DFT results

crystal & symmetry & theory & remark & energy of formation [eV/atom] \\
\hline
tetragonal Sb2 Si1 Zn1 & I$\bar{4}$2d & GGA-PBEsol & - & 0.05 \\
tetragonal Ba2 Ca1 Sb2 Sc1 & P$\bar{4}$m2 & r2SCAN-L & - & -0.87 \\
rhombohedral Ga2 In3 P2 Sb3 & R3m & r2SCAN meta-GGA & - & -0.21 \\
cubic C4 Hf1 V3 & Pm$\bar{3}$m & r2SCAN meta-GGA & - & -0.59 \\
cubic rubidium orthovanadate & P$\bar{4}$3m & LAK & - & -2.31 \\
hexagonal Ge1 Ti1 V1 & P$\bar{6}$2m & TM & doubtful: it includes the strain energy of another functional's geometry & -0.46 \\
tetragonal B4 In1 P1 Sb4 & I$\bar{4}$ & r2SCAN meta-GGA & - & 0.29 \\
monoclinic Ag2 Br3 I1 Na2 & C2 & r2SCAN meta-GGA & - & -1.11 \\
La2Ni2ON3 & Fmmm & GAM & doubtful: it includes the strain energy of another functional's geometry & -0.42 \\
monoclinic C1 Ge5 Si1 Sn1 & Cm & r2SCAN meta-GGA & - & 0.31 \\
Ga4P2AsSb & I-4 & GGA-PBEsol & - & -0.28 \\
Sb2Te2SeS & P-1 & PBEsol+D3(BJ) & doubtful: it includes the strain energy of another functional's geometry & -0.13 \\
Cu2HgSiS4 & Pc & HSE06 hybrid DFT & - & -0.52 \\
half-Heusler TiIrAs & F-43m & PET-OMAD-S (machine-learned potential) & - & -0.79 \\
rhombohedral Al4 Ga1 Sb5 & R3m & GGA-PBEsol & - & -0.12 \\
BaSrZnMoO6 & F-43m & vdW-DF-C09 & - & -2.81 \\
orthorhombic As1 Ca1 Mg1 Sb1 Sr1 & Cmc2$_1$ & GGA-PBEsol & - & -1.01 \\
rhombohedral Ag3 C6 Li1 Na2 & R32 & BLYP & - & 0.04 \\
trigonal As2 Li3 Sc1 & P$\bar{3}$m1 & HSE06 hybrid DFT & doubtful: it includes the strain energy of another functional's geometry & -1.06 \\
orthorhombic Ir1 Mo2 Rh1 & Cmmm & SCAN & - & -0.31 \\
hexagonal B4 Ca1 Sc1 & P6/mmm & HSE06 hybrid DFT & - & -0.53 \\
tetragonal Ba2 S2 Se2 Ta1 & I4/mmm & TPSS & - & -1.69 \\
GaSbNP & P3m1 & AM05 & doubtful: it includes the strain energy of another functional's geometry & 0.16 \\
trigonal Ba3 O1 S2 & P$\bar{3}$m1 & MACE-MPA-0 (machine-learned potential) & - & -2.17 \\